Calculated properties

Compound, Space group, Method, Result
tantalum rhodium silicide (Ta2RhSi2), "C2/m, monoclinic", r²SCAN, plasma frequency 2.65 eV; rms Fermi velocity 3.68 ×10⁵ m/s; resistivity times mean free path 27.7 ×10⁻¹⁶ Ω m²; lowest plasma frequency 2.46 eV; highest plasma frequency 2.86 eV; resistivity times mean free path along best axis 24.4 ×10⁻¹⁶ Ω m²
barium chromium niobium sulfide (Ba4Cr2NbS9), "P321, trigonal", r²SCAN, mean Bader basin volume (Ba) 26.2 Å³; mean Bader basin volume (Cr) 9.6 Å³; mean Bader basin volume (Nb) 14.2 Å³; mean Bader basin volume (S) 27.8 Å³